Simulation summary

r²SCAN+rVV10 gives the ligand transfer F* + Ga(NMe2)3 → NMe2* + GaF(NMe2)2, which hands NMe2 to a top In atom (originally bonded to 6 F) on InF<sub>3</sub>(01-12) facet (1.17 nm² cell) (remark: not checked against measurements; a structure isn't fully relaxed; its electronic state is in doubt; the product has a lower form) a reaction energy ΔE = E(separated products) − E(separated reactants) of 1.22 eV and a desorption energy of the volatile product of 3.54 eV. HSE06-D3(BJ)//r²SCAN+rVV10 gives the ligand transfer F* + MoO2Cl2 → Cl* + MoO2FCl, which hands Cl to a top Zn atom (originally bonded to 4 F and 1 O) on fluorinated w-ZnO(10-10) (11.9 F/nm²) (1.34 nm² cell) (remark: not checked against measurements; other bonds change too; the surface is metastable, as it has a lower form) a ΔE from the most strongly bound state found to the isolated products of 1.03 eV. r²SCAN+rVV10 predicts that the reaction Si-O + CH3OH → Si-OCH3 + H-O of one molecule with one Si-O bond in Si<sub>32</sub>C<sub>16</sub>O<sub>48</sub>H<sub>32</sub> supercell representing OSG (SiCOH) with one CH<sub>2</sub> bridge per three oxygen bridges (at one 1.63 Å bond picked for a low transition state, with the attacked Si bonded to 4 O, and the leaving O to 2 Si at an angle of 134° to the bond) (remark: this method missed its lab check on reaction energies; the glass is a bond-switching model) has a ΔE<sub>rxn</sub> (vs. free molecule + empty glass, negative = favourable) of -0.12 eV. RPBE//rev-vdW-DF2 gives the reaction CHCCHCCH* + O* → CHCCHCC* + OH* on Ir(100) (remark: not checked against measurements) a reaction energy with each species adsorbed separately of 0.24 eV. RPBE//rev-vdW-DF2 gives the reaction CH3CHC* → CH2CHC* + H* on Mo/Si-terminated tetragonal MoSi2(110) (remark: not checked against measurements) a reaction energy with each species adsorbed separately of 0.37 eV. r²SCAN+rVV10 predicts that the etch step (*Si)2(*SiH)Si(OH) + OH(g) → Si-O-Si, with the radical bridging the two atoms whose bond has parted (OH• breaking the Si-Si back bond) on Si(100)-(2×1) surface with every surface dimer terminated by one H per atom (1.18 nm² cell) (remark: not checked against measurements; the product isn't quite the equation's) has a reaction energy from the separated reactants to the product, at the best site found of -2.53 eV. RPBE//rev-vdW-DF2 predicts that the surface reaction Si<sub>3</sub>H<sub>8</sub>* → SiH<sub>3</sub>SiH<sub>2</sub>SiH<sub>2</sub>* + H* over CoSi(100) (Co/Si termination) at an iPr-amd coverage of 1.3 per nm² (1.56 nm² cell, iPr-amd: N,N'-diisopropylacetamidinate) (remark: not checked against measurements; an adsorbate has partly split; an adsorbed state may be short-lived; it may split as it lands) has a reaction energy with each species adsorbed separately of 0.01 eV. rev-vdW-DF2 gives the reaction Al(N(CH3)2)3Cl* → Al(N(CH3)2)3* + Cl* on Al-terminated D023-ZrAl3(110) (remark: this method puts whole depositions too far uphill) a reaction energy with each species adsorbed separately of -0.40 eV.